Calculated properties

CdTe (F-43m), interstitial Ag at the Cd core of the 30° Shockley partial, Burgers vector 1/6⟨112⟩, line along ⟨110⟩, glide plane (111), core structure: glide set, unreconstructed, one defect per 18.5 Å of line; HSE06 on r²SCAN geometries (remark: the same calculation in r2SCAN missed its lab check in Si; only the best place tried, as it's hardly bound or is repelled; includes the potential of a charged line, which depends on the cell); binding energy to the dislocation (positive if they attract, charge +1) -0.18 eV
aluminum nitride (AlN) (P63mc, no. 186), interstitial N at the threading mixed (a+c) dislocation, b = 1/3⟨11-23⟩, line direction [0001], slip plane (1-100), lowest-energy core found, one defect every 10.0 Å along the line; dielectric-dependent r²SCAN hybrid on r²SCAN geometries (remark: the same calculation in r2SCAN missed its lab check in Si; the core shifts or is rebuilt, so it depends on the defects' spacing; may not be converged with the cell's size); binding energy to the dislocation (positive if they attract, charge -1) 4.93 eV
elemental silver (Ag) (Fm-3m, no. 225), substitutional Nb on the Ag site at the 1/2⟨110⟩ edge dislocation, 1/2⟨110⟩(111) slip system, dislocation line along ⟨112⟩, one defect every 9.9 Å along the dislocation; DFT-PBEsol (remark: the same calculation in r2SCAN missed its lab check; only the best place tried, as it's hardly bound or is repelled); binding energy to the dislocation (positive if they attract) -0.02 eV
silicon carbide (SiC) (P63mc, no. 186), P_Si at an a-type edge threading dislocation, 4H crystal, dislocation running along [0001], b = 1/3⟨11-20⟩, plane of glide (1-100), energetically preferred core of those found, line coverage of one defect per 10.1 Å; DFT-r2SCAN (remark: this method missed its lab check in Si; may not be converged with the cell's size; a better reconstructed core would probably bind less); binding energy to the dislocation (positive if they attract, Fermi level 0.69 eV above the valence band) 1.08 eV; binding energy to the dislocation (positive if they attract, Fermi level 1.38 eV above the valence band) 1.60 eV
gallium(III) arsenide (GaAs) (F-43m, no. 216), substitutional Si on the As site at the As core of the undissociated 60° dislocation, Burgers vector 1/2⟨110⟩, line along ⟨110⟩, glide plane (111), core structure: glide set, with a 5/7 ring and a single period, one defect per 16.0 Å of line; dielectric-dependent r²SCAN hybrid on r²SCAN geometries (remark: the same calculation in r2SCAN missed its lab check in Si; includes the potential of a charged line, which depends on the cell); binding energy to the dislocation (positive if they attract, Fermi level at mid-gap, charge +1 at the core and -1 in the bulk) 0.75 eV
Ta (Im-3m), S on Ta's site at the 1/2⟨111⟩ 71° mixed dislocation, Burgers vector 1/2⟨111⟩, line along ⟨111⟩, glide plane (110), one defect per 8.5 Å of line; DFT-PBEsol (remark: the same calculation in r2SCAN missed its lab check); binding energy to the dislocation (positive if they attract) 1.79 eV
GaSb (F-43m), interstitial H at the Ga core of the 90° Shockley partial, Burgers vector 1/6⟨112⟩, line along ⟨110⟩, glide plane (111), core structure: glide set, with the double-period reconstruction, one defect per 17.3 Å of line; DFT-r2SCAN (remark: this method missed its lab check in Si; includes the potential of a charged line, which depends on the cell); binding energy to the dislocation (positive if they attract, charge +1) 1.28 eV
silicon (Si) (Fd-3m, no. 227), S substituting for Si at the 90° Shockley partial, Burgers vector 1/6⟨112⟩, line along ⟨110⟩, glide plane (111), core structure: glide set, with the single-period reconstruction, one defect per 15.4 Å of line; DFT-r2SCAN (remark: this method missed its lab check; the clean core has a lower form, which was corrected for); binding energy to the dislocation (positive if they attract, Fermi level 0.08 eV above the valence band) 1.11 eV; binding energy to the dislocation (positive if they attract, Fermi level 0.59 eV above the valence band) 1.66 eV
zinc sulphide (ZnS) (F-43m, no. 216), Mg substituting for Zn at the Zn core of a 30° Shockley partial, Burgers vector 1/6⟨112⟩, line along ⟨110⟩, glide plane (111), core structure: glide set, unreconstructed, one defect per 15.2 Å of line; DFT-r2SCAN (remark: this method missed its lab check in Si); binding energy to the dislocation (positive if they attract, Fermi level 0.99 eV above the valence band) 0.09 eV; binding energy to the dislocation (positive if they attract, Fermi level 1.88 eV above the valence band) 0.12 eV
indium(III) phosphide (InP) (F-43m, no. 216), V_P at the In core of the perfect 60° dislocation, Burgers vector 1/2⟨110⟩, line along ⟨110⟩, glide plane (111), core structure: glide set, with a 5/7 ring and a single period, one defect per 16.7 Å of line; DFT-r2SCAN (remark: this method missed its lab check in Si; includes the potential of a charged line, which depends on the cell); binding energy to the dislocation (positive if they attract, charge +1) 1.04 eV; binding energy to the dislocation (positive if they attract, charge -1) 1.69 eV
germanium (Ge) (Fd-3m, no. 227), Fe substituting for Ge at the Lomer dislocation, Burgers vector 1/2⟨110⟩, line along ⟨110⟩, glide plane (001), core structure: 5/7 ring, one defect per 16.1 Å of line; DFT-r2SCAN (remark: this method missed its lab check in Si; may be much too strong, as the cell's other dislocations add to the shear; the crystal between the cell's cores is strongly sheared); binding energy to the dislocation (positive if they attract, charge 0) 0.61 eV
gallium(III) phosphide (GaP) (F-43m, no. 216), interstitial Li at the perfect screw dislocation, Burgers vector 1/2⟨110⟩, line along ⟨110⟩, core structure: glide set, reconstructed with a double period, one defect per 15.4 Å of line; DFT-r2SCAN (remark: this method missed its lab check in Si); binding energy to the dislocation (positive if they attract, Fermi level 0.16 eV above the valence band) 0.53 eV; binding energy to the dislocation (positive if they attract, Fermi level 1.38 eV above the valence band) 1.76 eV